{"formula": "Lu-doped monoclinic Hf0.5Zr0.5O2 (P21/c) with Lu on 6.25% of cation sites and charge-compensating vacancies on 1.56% of O sites", "case": "stress-free, one quasi-random Hf15Zr15Lu2O63 cell", "xc": "HSE", "remark": "not checked against measurements", "calculated band-gap energy (counting any defect levels) [eV]": 5.0}
{"formula": "an SnS-type monolayer of SnS", "case": "at +2% strain along the armchair axis with the other axis held, relaxed from a polar start", "xc": "r²SCAN", "remark": "not checked against measurements", "calculated band-gap energy [eV]": 1.9}
{"formula": "zinc blende Al0.67Sc0.33N with Ti on 2.08% of the cation sites and C on 2.08% of the anion sites", "case": "stress-free, one quasi-random Al31Sc16TiCN47 cell", "xc": "HSE06 on r2SCAN+rVV10 geometries", "remark": "this method missed its lab check", "calculated band-gap energy (counting any defect levels) [eV]": 3.4}
{"formula": "rs-AlN with 12.5 cation% Mg and 12.5 cation% Hf", "case": "stress-free, one quasi-random Al36Mg6Hf6N48 cell", "xc": "r²SCAN", "remark": "the same calculation in HSE06 missed its lab check", "calculated band-gap energy (counting any defect levels) [eV]": 2.4}
{"formula": "layered hexagonal (held flat) GaN with Sc on 50% of the cation sites", "case": "stress-free, one quasi-random Ga24Sc24N48 cell", "xc": "HSE06 on r2SCAN+rVV10 geometries", "remark": "this method missed its lab check", "calculated band-gap energy (counting any defect levels) [eV]": 2.5}
{"formula": "antipolar orthorhombic (Pbca) HfO2 with Sm on 12.5% of the cation sites and compensating vacancies on 3.12% of the O sites", "case": "stress-free, one quasi-random Hf28Sm4O62 cell", "xc": "LDA", "remark": "not checked against measurements; 4f levels left out", "calculated band-gap energy (counting any defect levels) [eV]": 4.0}
{"formula": "Mg/Hf co-substituted wurtzite GaN with cation-site fractions of 25% Mg and 25% Hf", "case": "stress-free, one quasi-random Ga24Mg12Hf12N48 cell", "xc": "r2SCAN+rVV10", "remark": "the same calculation in HSE06 missed its lab check", "calculated band-gap energy (counting any defect levels) [eV]": 2.1}
{"formula": "polar o-ZrO2 co-doped on the cation sublattice with Sc (12.5%) and Nb (12.5%)", "case": "stress-free, one quasi-random Zr24Sc4Nb4O64 cell", "xc": "HSE", "remark": "not checked against measurements", "calculated band-gap energy (counting any defect levels) [eV]": 4.7}
{"formula": "Bi-doped monoclinic Hf0.5Zr0.5O2 (P21/c) with Bi on 12.5% of cation sites and charge-compensating vacancies on 3.12% of O sites", "case": "stress-free, one quasi-random Hf14Zr14Bi4O62 cell", "xc": "r²SCAN", "remark": "not checked against measurements", "calculated band-gap energy (counting any defect levels) [eV]": 2.9}
{"formula": "two-quintuple-layer α-In2Se3 slab with stacking sequence AbBcA-BaCcB and both tetrahedral sides turned away from the van der Waals gap", "case": "under a vertical pressure of 2 GPa, sites lettered from the bottom, anions in capitals", "xc": "HSE06 on r2SCAN+rVV10 geometries", "remark": "not checked against measurements; a layer's own planes slip at some shifts, so it may keep its form only by symmetry", "calculated band-gap energy [eV]": 1.2}
{"formula": "Zn/Zr co-substituted wurtzite GaN with cation-site fractions of 25% Zn and 25% Zr", "case": "stress-free, one quasi-random Ga24Zn12Zr12N48 cell", "xc": "HSE06 on r2SCAN+rVV10 geometries", "remark": "this method missed its lab check", "calculated band-gap energy (counting any defect levels) [eV]": 2.6}
{"formula": "HfO2:Al,Gd (Pbcn, cation fractions 3.12% Al and 3.12% Gd, compensating V_O on 1.56% of O sites)", "case": "stress-free, one quasi-random Hf30AlGdO63 cell", "xc": "r2SCAN+rVV10", "remark": "not checked against measurements; 4f levels left out", "calculated band-gap energy (counting any defect levels) [eV]": 4.5}